[r²SCAN] monoclinic CsTlO2 (C2/c): density ρ = 6.51 g/cm3